First-principles data

tetragonal AuI [#138] | SCAN | formation energy: -0.07 eV/atom [measured: formation enthalpy 0 eV/atom (298 K)]
tetragonal SrAuSi3 [#107] | AM05 | volume: 18.9 Å³/atom